Computed values

| Compound | Symmetry | Case | Functional | Remark | Result | lab value |
|---|---|---|---|---|---|---|
| triclinic Br2 N3 S2 V1 | P-1, No. 2 | neutral xenon interstitial (Xeᵢ), 32-atom host supercell | rVV10 | - | theoretical widest DOS gap near the Fermi level E_F 0.619 eV; theoretical gap between the highest occupied and lowest unoccupied levels 0.619 eV | - |
| tetragonal palladium aluminum germanide Pd₇AlGe₂ | I4/mmm, No. 139 | gallium replacing germanium (Ga_Ge), on 1 of 6 sublattice sites | DFT (PBEsol) | - | substitutional energy -0.07 eV | - |
| monoclinic calcium manganese chloride CaMnCl₆ | C2, No. 5 | - | rVV10 | - | volume per atom 25.6 Å³ per atom | - |
| orthorhombic Cu2 Ge1 S2 Te2 Zn1 | Fmm2, No. 42 | - | r2SCAN-L | - | mean density of states in a window of roughly ±0.4 eV centred on E_F 0.150 states/eV per atom | - |
| (0 0 1) tetragonal hafnium tantalum silicide HfTaSi surface | I4/mmm, No. 139 | 21.7-Å-thick slab | DFT (PBEsol) | - | γ_surf 2.17 J m⁻² | - |
| triclinic Cd6 S1 Se4 Te1 | P1, No. 1 | indium replacing cadmium (In_Cd) (next to 1 S, 2 Se and 1 Te), on 1 of 18 sublattice sites | DFT (PBEsol) | - | theoretical widest DOS gap near the Fermi level E_F 0.414 eV; theoretical gap between the highest occupied and lowest unoccupied levels 0.000 eV | - |
| cubic zirconium rhodium arsenide ZrRhAs | F-43m, No. 216 | neutral zirconium on the rhodium site (Zr_Rh), pure-element reservoirs, 24-atom supercell | DFT (PBEsol) | - | formation enthalpy 5.81 eV | - |
| LaTlSeTe | R3m | (11-20) surface, 8.9 Å film | PET-MAD-S 1.6 (machine-learned potential) | - | γ_surf 0.53 J m⁻² | - |
| Mn2Fe | C2/m | (100) surface, 13.0 Å film | DFT (PBEsol) | doubtful | γ_surf 3.66 J m⁻² | - |
| (1 1 0) tetragonal intermetallic NbCu₂ surface | I4/mmm, No. 139 | 9.6-Å-thick slab | r2SCAN meta-GGA | - | mean NN distance 2.518 angstrom; slab thickness between the outermost nuclei 7.599 angstrom; min. internuclear distance 2.434 angstrom | - |
| S5 Se5 Sn4 Ti1 | - | neutral sulfur on the selenium site (S_Se) (site 5 of 5) in a sheet, 30-atom host supercell | HISS | - | theoretical widest DOS gap near the Fermi level E_F 1.484 eV; theoretical gap between the highest occupied and lowest unoccupied levels 1.484 eV | - |
| hexagonal calcium copper arsenide CaCuAs | P-6m2, No. 187 | neutral oxygen interstitial (Oᵢ), 24-atom host supercell | DFT (PBEsol) | - | mean density of states in a window of roughly ±0.4 eV centred on E_F 0.261 states/eV per atom | - |
| rhombohedral As₄Se₃ (tetraarsenic triselenide) | R-3m, No. 166 | silicon replacing arsenic (Si_As) (3-fold site), on 1 of 28 sublattice sites | rVV10 | doubtful | total spin moment per cell 0.345 μB; largest on-site spin moment 0.042 μB | - |
| (11-20) trigonal intermetallic Ir₂Co₃Ag surface | P3m1, No. 156 | 5.3-Å-thick slab | DFT (PBEsol) | - | magnetic moment per atom 1.05 μB per atom | - |
| CoGeO3 | C2/c | (001) surface, 9.9 Å film | r2SCAN+rVV10 | - | largest on-site spin moment 2.645 μB | - |
| orthorhombic intermetallic CoCuAgAl₂ | Cmcm, No. 63 | - | SevenNet-0 (machine-learned potential) | - | volume per atom 14.4 Å³ per atom | - |
| (0 1 0) orthorhombic intermetallic Sc₃Rh surface | Pnma, No. 62 | 8.4-Å-thick slab | r2SCAN meta-GGA | - | theoretical VBM–CBM gap 0.00 eV | bulk Sc3Rh (phase not stated): band gap 0 eV (a metal, no gap) |
| tetragonal intermetallic ScZr₁₂Al₃ | P4/mmm, No. 123 | neutral aluminum monovacancy (V_Al) (site 2 of 2), 32-atom host supercell | r2SCAN meta-GGA | - | mean density of states in a window of roughly ±0.4 eV centred on E_F 1.049 states/eV per atom | - |
| tetragonal intermetallic YScGa | P4/nmm, No. 129 | samarium replacing yttrium (Sm_Y), on 1 of 8 sublattice sites | HSE06 hybrid DFT | - | spin polarisation near the Fermi level 43.79 %; largest on-site spin moment 5.354 μB | - |
| monoclinic Ba4 H3 N3 Sr2 | C2/m, No. 12 | - | r2SCAN meta-GGA | doubtful | conduction-band effective mass 0.51 m_0 | - |
| rhombohedral C4 Mo1 N1 Ti4 | R-3m, No. 166 | sulfur replacing nitrogen (S_N), on 1 of 4 sublattice sites | HSE12 | - | mean density of states in a window of roughly ±0.4 eV centred on E_F 0.259 states/eV per atom | - |
| orthorhombic barium lutetium oxide Ba₂Lu₂O₅ | Ima2, No. 46 | neutral oxygen monovacancy (V_O) (site 3 of 3), pure-element reservoirs, 36-atom supercell | HSE06 hybrid DFT | doubtful: it includes the strain energy of another functional's geometry | formation enthalpy 5.82 eV | - |
| monoclinic Cd1 S2 Se1 Te3 Zn5 | Cm, No. 8 | - | PET-OMat-S (machine-learned potential) | - | ΔE_f -0.58 eV/atom | - |
| Rb2MgCrH6 | P-3m1 | - | SevenNet-l3i5 (machine-learned potential) | - | stiffness matrix element C44 8.04 GPa; maximum zone-centre vibrational frequency of the computational cell 1601 cm^-1; isotropic Poisson ratio (VRH) 0.170; longitudinal wave velocity of the polycrystalline aggregate 3.310 km s⁻¹; polycrystalline shear wave velocity 2.087 km s⁻¹; elastic Debye temperature θ_D 267.2 K | - |